Computed values

crystal  symmetry  functional  largest atom-resolved magnetic moment [μB]  magnetic polarization J [T]  energy advantage of parallel spin alignment over the best alternative arrangement [meV per magnetic atom]
dilithium manganese silicate  Pc, monoclinic  HSE06  4.06  0.00  -5